Simulation summary

Q: What does HSE06 give for a (100)-cut slab of In<sub>2</sub>Te (thickness of about 9 Å, with substitution of the outermost In by Au)?
A: The computed band gap E<sub>g</sub> is 0.0 eV.

Q: What does LDA give for cubic NaCaP (space group No. 216)?
A: The computed band gap E<sub>g</sub> is 1.8 eV.

Q: What does PBEsol+DMFT give for a (100) film of Ta4Co5 (about 12 Å thick ({110} on the underlying cubic axes), with Ru for the outermost Co)?
A: The computed band gap E<sub>g</sub> is 0.0 eV.

Task: estimate the HSE06 result for a (1 1 0)-oriented orthorhombic Sr<sub>2</sub>MgBi<sub>2</sub> surface (space group No. 36) (9.4 Å thick layer).
Answer: computed band gap E<sub>g</sub> 0.9 eV